compound  space group  case  functional  remark  result
hydroxylated HfO2 (monoclinic) (-111), 2.3 terminal + 2.3 bridging OH/nm^2  -  reaction O-H* + Hf(OiPr)4 → O-Hf(OiPr)3* + iPrOH (first ligand exchange), cell cross-section 1.31 nm² parallel to the surface  r²SCAN+rVV10  not checked against measurements  adsorption energy of the reactant before it reacts (negative values mean binding) -4.14 eV; energy of the separated products relative to the separated reactants -3.26 eV; energy of the adsorbed products relative to the separated reactants, before desorption -3.58 eV; E_des (product) 0.32 eV
Si0.5Ge0.5(100), with OH on each dimer's Si and H on its Ge, on alternate sides of the row, after replacing 3.3 OH per nm² by F  -  1.23 nm² cell  r²SCAN+rVV10  one random arrangement of the alloy  mean Bader charge per added fluorine atom bonded to 1 Si -0.88 e; ⟨d(F–Si)⟩ for added F bonded to 1 Si 1.609 Å
Nb  Im-3m  O migration by the interstitial mechanism, under 1 bar of O2, as if the solution stayed dilute and no compound formed  PBEsol + harmonic transition-state theory on rescaled r²SCAN geometries and vibrations  the same calculation in r2SCAN missed its lab check on diffusivities; beyond the dilute limit, so only a formal value  log10 permeability in atoms/(m·s) at 100 °C 56.7; log10 permeability in atoms/(m·s) at 400 °C 39.4; log10 permeability in atoms/(m·s) at 800 °C 31.4
Ru(CH3C(O)CHC(CH2)O)/Ru(10-15)  -  -  rev-vdW-DF2  -  shortest Ru_ads–Ru_surf distance 2.49 Å; shortest C–Ru bond length between adsorbate and surface 2.20 Å; shortest O–Ru bond length between adsorbate and surface 1.98 Å; longest intra-adsorbate C-C bond length 1.51 Å; intra-adsorbate Ru–O bond length 2.00 Å; d_max(C-O) within the adsorbate 1.35 Å
NiAl  #221  free-standing 1.21 nm thick (110) film, slab of 6 atomic layers, ordered Cl adlayer (8.6 atoms/nm²) on the top surface  PBEsol on rescaled r²SCAN geometries  -  density of states at the Fermi energy per conductor atom 0.466 states/(eV atom)
B at the Σ7(321)[-111] symmetric tilt GB in bcc Mo  -  interstitial solute, N/A = 2.69 nm⁻²  PBEsol + Landauer transport  the same calculation in r2SCAN missed its lab check on pure metals' clean boundaries; the solute changed the boundary's structure; may not be converged  added area-specific resistance vs. the undoped boundary 0.068 fΩ m²; resistance–area product (RA) 0.807 fΩ m²; mean electron reflection probability 49.8 %; area-normalized Landauer conductance 0.6178 ×10¹⁵ S/m²
cubic diamond (C)  -  O at a substitutional site (O_C), charge -1, spin 1/2, about Cs symmetry, nucleus: C with 4 C at 1.47 to 1.55 Å, 1.47 Å from the atom with the most spin, mean of 2 alike  r²SCAN on HSE06 geometries  -  ∫(ρ↑ − ρ↓) dV over the atom's Voronoi cell -0.008 electrons
alpha-quartz SiO2  P3221  Zr on Si's site next to a vacancy of O, charge +2, atom: Zr with 6 O at 1.89 to 2.64 Å, part of the defect  DFT (r2SCAN)  -  QTAIM atomic charge of Zr in the ground state 2.61 e
TiO2 in the rutile structure with La on 2 of the Ti sites and 1 O site left vacant in 8 formula units  -  most stable configuration found, (101)-oriented film pseudomorphic on SnO2, P1 symmetry  DFT-PBEsol  not checked against measurements; the rutile cell is probably only metastable; the rutile cell is partly reconstructed; for one orientation of the dopants  strain energy with respect to the stress-free structure 54.7 meV per formula unit; mean of the two in-plane principal stresses (tension taken as positive) -5.5 GPa; in-plane misfit strain from the basal lattice constant (tensile positive) -5.77 %; in-plane film strain due to the mismatch in c (positive if tensile) 6.65 %
gas-phase reaction Ag(hfac)(CO) → Ag(hfac) + CO  -  hfac: hexafluoroacetylacetonato  PBE0-D3(BJ)  -  initial-state Ag-C bond length for the ligand that is lost 1.986 Å; sum of Wiberg-Mayer bond orders to the leaving ligand 0.61; relaxed force constant of the cleaved bond, before cleavage 161 N/m; Bader charge of the leaving ligand in the reactant 0.03 e; non-ZPE-corrected dissociation energy to fragments in their unrelaxed geometries 115 kJ/mol
InGaZnO4 (amorphous, quench rate = 270 K/ps)  -  In atom (bonded to 5 O and 1 H; to 5 O without the defect; 2.24 Å from the defect) at interstitial H (charge -1; as H on metal; nearest metals Ga at 1.6 Å, Ga at 2.2 Å, In at 2.2 Å, Ga at 2.8 Å and Zn at 3.0 Å)  HSE06 on r²SCAN geometries  such values missed their lab check, which had only other elements; a learned potential made the glass; usually not the lowest form at this charge  nuclear quadrupole interaction constant C_Q(¹¹⁵In) -246 MHz
hcp Ru(0001) / Al-terminated θ-CuAl2(110) junction  -  bottom layer first, 3 lower to 1 upper surface cells, strain at most 2.3%, close-packed rows parallel  LAK + Landauer transport  the same calculation in r2SCAN missed its lab check on sharp joins of pure metals; an idealized interface  resistance–area product (RA) 1.84 fΩ m²; average electron reflection coefficient, incident from the bottom Ru 77.9 %; mean electron reflection probability for incidence from the upper CuAl2 58.4 %; area-normalized Landauer conductance 0.3711 ×10¹⁵ S/m²
amorphous Ga2O3  -  nearest metal to an H on metal at an O vacancy holding two H (charge +2)  HSE06 ΔSCF on r²SCAN geometries  not checked against measurements; a learned potential made the glass  site-to-site variation (1σ) in the Ga 2p core-level shift across the 4 sites where the atom in question is Ga 0.29 eV
amorphous Al2O3 with 7.2 OH/nm²  -  reaction O-H* + MoCp2H2 → O-MoH2(C5H5)* + CpH (MoCp2H2 = bis(cyclopentadienyl)dihydridomolybdenum), lateral cell area 1.11 nm², under 10 Pa of gas  transition-state theory on ωB97M-V//r²SCAN+rVV10  r2SCAN+rVV10 missed its lab check on sticking probabilities; one patch of a glass that a learned potential made; the slab has a lower form  lg(r_net / s⁻¹) per site, competing pathways excluded, T = 150 °C -11.8; lg(r_net / s⁻¹) per site, competing pathways excluded, T = 250 °C -9.4; lg(r_net / s⁻¹) per site, competing pathways excluded, T = 350 °C -8.0; lg(r_net / s⁻¹) per site, competing pathways excluded, T = 450 °C -7.0
B-doped wurtzite GaN with B on 4.17% of cation sites  -  (0001) film, equibiaxial strain -1%, one SQS realization, cell contents Ga46B2N48  DFT (r2SCAN)  the same calculation in r2SCAN+rVV10 missed its lab check  optical dielectric constant normal to the c-axis 5.29; ε_∞ parallel to c 5.55
reaction Al(C2H5)(Cp)* → Al(C2H5)* + (Cp)* on Al-terminated RuAl(100)  -  -  rev-vdW-DF2  this method missed its lab check; the barrier may be too low, as DFT didn't follow the whole path  activation energy from the adsorbed reactant 0.96 eV
Si(111), with one H on each top Si atom  -  etch step (*Si)GeI3 → *SiI + GeI2(g) (GeI2 leaving), 1.15 nm² cell  r²SCAN+rVV10  so low a frequency is only rough  lower bound on the imaginary frequency of the transition state 77 cm⁻¹
amorphous indium gallium zinc oxide with an atomic ratio of In:Ga:Zn = 5:1:6  -  O atom (bonded to 1 In and 3 Zn; 3.33 Å from the defect) at an O vacancy holding one H (charge -1; as H on metal; the missing O was bonded to 1 In and 3 Zn; nearest metals Zn at 1.6 Å, Zn at 1.8 Å, In at 2.0 Å, Zn at 2.2 Å and Zn at 3.1 Å)  LAK on r²SCAN geometries  such values missed their lab check; a learned potential made the glass; it may ionize in a larger cell; metals trap two of the electrons, and in HSE06 such forms are almost never as stable as charge +1  ¹⁷O quadrupolar coupling constant C_Q -2.70 MHz
dissociation of adsorbed SiO into adsorbed O and Si on Si-terminated tetragonal MoSi2(112)  -  -  r²SCAN+rVV10//rev-vdW-DF2  the same calculation in rev-vdW-DF2 missed its lab check  E_TS relative to the gas-phase reactant -1.82 eV
gas-phase reaction [BMe2(OEt)]2 → 2 BMe2(OEt)  -  -  ωB97M-V//PBE0-D3(BJ)  not checked against measurements  dissociation enthalpy ΔH at 298 K 28.2 kJ/mol; Gibbs free energy change of the reaction at 298 K and 1 bar -41 kJ/mol; Gibbs free energy change of the reaction at 500 K and 1 bar -86 kJ/mol; Gibbs free energy change of the reaction at 700 K and 1 bar -129 kJ/mol
aqueous half-reaction [Cu(CH3S)(H2O)4]⁺ + e⁻ ⇌ [Cu(CH3S)(H2O)2] + 2 H2O  -  ligand, in any protonation state: methanethiolate  PBE0-D3(BJ)/SMD//B3LYP-D4 with 12 explicit outer waters  the method's mean absolute error on like measurements is 0.19 V; a structure keeps a stray imaginary mode  standard reduction potential on the SHE scale 0.36 V
AlN(0001), with NH2 on three in four of the top Al atoms and NH3 on the rest, carrying the product of Mo(CO)6 → Mo(CO)5* + CO  -  H2 adsorbed, lateral cell area 1.00 nm², under 10 Pa of gas  transition-state theory on rev-vdW-DF2//r²SCAN+rVV10  not checked against measurements; the polar slab has an unscreened field  log10 of the equilibrium fractional coverage by the intact molecule at 250 °C, ignoring reactions -6.7
Co(0001) (clean surface)  -  Si atom (in C2H6Si; bonded to 2 C, and to 3 Co of the surface) of reacted SiMe3Cl (split into C2H6Si (on Co), CH3 (on Co) and Cl (on Co)), surface coverage 1.19 nm⁻²  PBEsol ΔSCF on r²SCAN+rVV10 geometries  not checked against measurements; other products may be lower  work-function-corrected Si 2p3/2 BE shift (adsorbate-free surface Φ added) relative to Si bonded to 3 C and Cl in gas-phase TMSCl -2.44 eV
gaseous SiH2(NHtBu)2  -  name: bis(tert-butylamino)silane (BTBAS)  ωB97M-V without VV10//ωB97X-D3(BJ)  not checked against measurements  static isotropic electronic polarizability α_iso 21.2 Å³
interstitial N at the coincidence interface of C54 TiSi2(001) with Ru(0001)  -  most stable site, one solute atom per 0.79 nm², matched at 1:3 surface cells, rotated by 29.9°, Ru strained by 2% and 1.4%, with a the shortest axis and c the longest  DFT (r2SCAN)  an idealized interface, with no sites tried inside the Ru  nearest Si neighbour distance from the N solute 1.78 Å; nearest Ti neighbour distance from the N solute 1.95 Å; nearest Ru neighbour distance from the N solute 2.17 Å; Bader charge of solute N -2.11 e; volume of the Voronoi polyhedron around the N solute 9.2 Å³
rutile TiO2 with 1 B for Ti and 1 F for O in 8 formula units  -  lowest arrangement found, stress-free, space group P1, the ideal rutile cell's axes a ≤ b  DFT (LDA)  the same calculation in PBEsol on the r2SCAN+rVV10 structure missed its lab check  electronic contribution to the permittivity along a 6.23; high-frequency relative permittivity ε_∞ in the b direction 6.18; optical dielectric constant along the c axis 7.33
vacant O site near the boundary between non-crystalline Al2O3 and non-crystalline InGaZnO4  -  3.1 Å from interface 2 in a-Al2O3, coordinated by 3 Al  TASK  one site in one model; one charge is only metastable; not converged with the cell's size; a lower structure may be missing; the same calculation in HSE06 missed its lab check  (+2/+1) charge transition level above the VBM of amorphous InGaZnO4 3.51 eV; (+2/0) charge transition level above the VBM of amorphous InGaZnO4 3.28 eV
an isolated pair of neutral Li and Ni atoms  -  lowest electronic state found, positive if the Ni end is positive  scalar-relativistic r²SCAN  -  dipole moment with the atoms 0.3 Å apart -1.15 D; dipole moment with the atoms 0.35 Å apart -1.32 D; dipole moment with the atoms 0.4 Å apart -1.47 D; dipole moment with the atoms 0.45 Å apart -1.62 D; dipole moment with the atoms 0.5 Å apart -1.78 D; dipole moment with the atoms 0.6 Å apart -2.17 D
gas-phase reaction PMe2(hmds) → PMe2 + hmds  -  hmds: bis(trimethylsilyl)amido  a collision-limit estimate on PBE0-D3(BJ)  not checked against measurements  log10 of the upper limit to the high-pressure-limit rate constant (s⁻¹) at 200 °C -15.1; log10 of the upper limit to the high-pressure-limit rate constant (s⁻¹) at 300 °C -8.8; log10 of the upper limit to the high-pressure-limit rate constant (s⁻¹) at 400 °C -4.5
van der Waals stack of 4 WS2 monolayers in the order AbA, BcB, CaC, BcB  -  atomic planes listed from the bottom, A/B/C for anions and a/b/c for cations  optB86b-vdW  not checked against measurements  out-of-plane distance between the interfacial atomic planes of layers 1 and 2 from the bottom 3.067 Å; out-of-plane distance between the interfacial atomic planes of layers 2 and 3 from the bottom 3.064 Å; out-of-plane distance between the interfacial atomic planes of layers 3 and 4 from the bottom 3.066 Å
gaseous WOBr2  -  10 Pa in a N2 background of 100 Pa  unimolecular rate theory on CCSD(T)//PBE0-D3(BJ)  the same calculation in ωB97M-V missed its lab check on main-group rates; a ground state's spin is unsure  upper-limit log10 k_tot (k_tot in s⁻¹), single-step unimolecular dissociation, all channels, 100 °C -39.6; upper-limit log10 k_tot (k_tot in s⁻¹), single-step unimolecular dissociation, all channels, 200 °C -28.6; upper-limit log10 k_tot (k_tot in s⁻¹), single-step unimolecular dissociation, all channels, 300 °C -21.5; upper-limit log10 k_tot (k_tot in s⁻¹), single-step unimolecular dissociation, all channels, 400 °C -16.6
Sn/1H-MoTe2 free-standing monolayer with one Te2 double vacancy, both Te atoms of a column removed (one Sn atom)  -  adsorption minimum, periodically repeated 61-atom sheet  r²SCAN+rVV10  -  highest occupied eigenvalue aligned to the electrostatic vacuum potential on the atom's side -4.77 eV; lowest unoccupied molecular orbital (LUMO) energy with respect to the vacuum on the atom's side of the sheet -4.33 eV